Computed values

According to PBE, WSiC2 (P63mc) has a near-Fermi-level density of states (DOS, window half-width ≈ 0.2 eV) of 0.473 states/eV per atom.
At the WC level, cadmium zirconium nitride (CdZrN$_2$) (R$\bar{3}$m, rhombohedral) (remark: doubtful) shows a hole effective mass (harmonic mean over directions) of 0.607 m_0.
At the PET-MAD-S 1.6 (machine-learned potential) level, magnesium lead sulfide (MgPbS$_2$) (R3m, rhombohedral) shows a frequency of the lowest Γ-point optical mode (negative values denote imaginary frequencies) of 33.87 cm^-1.
At the PBEsol level, lithium indium vanadium oxide (Li$_4$InVO$_6$) (Cm, monoclinic) ((001) biaxial strain, ε = +0.5%) shows a unit-cell edge length a of 5.621 Å, a b-axis lattice constant of 9.984 Å, a unit-cell edge length c of 4.938 Å, a volumetric mass density of 3.470 g/cm^3, an average nearest-neighbor distance of 1.810 Å and a shortest bond length from O to its first coordination sphere of 1.698 Å.
According to PBEsol, Zn$_2$HfGeO$_6$ (R3, rhombohedral) (remark: without LO-TO splitting) has an ω$_{max}$(Γ) of 751 cm^-1.
According to PBE, intermetallic Ag$_3$Cu$_3$Bi$_2$ (Pmm2, orthorhombic) ((001) biaxial strain, ε = -1.5%) has a maximum first-shell bond length around silver of 3.400 Å and an out-of-plane strain normal to (001) of 2.435 %.
According to r²SCAN, TiPtSe$_2$Te$_2$ (P3m1, trigonal) ((0001) biaxial strain, ε = +1.5%) (remark: doubtful: the average over energy may be far from the value at the Fermi level itself, and can even change the other way) has a near-Fermi-level density of states (DOS, window half-width ≈ 0.4 eV) of 0.346 states/eV per atom.
According to PBE+D3(BJ), TiSn3S2Se6 (P3m1) has a unit-cell edge length a of 3.730 Å, a unit-cell edge length c of 23.68 Å, a volumetric mass density of 5.482 g/cm^3, an average nearest-neighbor distance of 2.639 Å, a shortest bond length from Sn to its first coordination sphere of 2.605 Å and a maximum first-shell bond length around tin of 2.702 Å.
At the PBE level, CSi$_2$O$_6$ (C222, orthorhombic) (at a pressure of 2 GPa) shows a calculated band gap of 6.04 eV.
According to PW91, a 2D form of PtSe$_2$ (platinum(IV) selenide) (keeping the ZrSe$_2$ lattice) has an IP of 5.76 eV.
At the PBE0@PBE level, RbOH (rubidium hydroxide) (Cmcm, orthorhombic) ((001) biaxial strain, ε = -2%) shows a calculated minimum direct energy gap of 5.524 eV.
According to PBEsol, potassium lead tin oxide (K$_2$PbSnO$_3$) (C2, monoclinic) has a formation energy from the elements of -1.41 eV per atom.
According to r²SCAN, Nb$_3$CN$_2$ (R32, rhombohedral) has a near-Fermi-level density of states (DOS, window half-width ≈ 0.2 eV) of 0.413 states/eV per atom.
At the PBEsol level, CdZn4O5 (Cm) shows a shortest bond length from Zn to its first coordination sphere of 1.957 Å and a maximum first-shell bond length around zinc of 1.987 Å.
According to TPSS, WMo2Si6 (C222) (+0.8% uniaxial strain along [010]) has a mean atomic volume of 13.4 Å^3/atom.
According to SevenNet-0 (machine-learned potential), magnesium gallium phosphide (MgGa$_5$P$_4$) (R3m, rhombohedral) has a formation energy from the elements of -0.26 eV per atom.